{"compound": "orthorhombic intermetallic La6IrPd5", "space_group": "Immm", "method": "r2SCAN", "n(La 5d) per atom summed over filled states": 2.1, "La 5d-band center vs. EF (occupied states) [eV]": -2.49, "n(La 4f) per atom summed over filled states": 0.2, "La 4f-band center vs. EF (occupied states) [eV]": -2.25, "n(Ir 5d) per atom summed over filled states": 8.0, "Ir 5d-band center vs. EF (occupied states) [eV]": -2.56}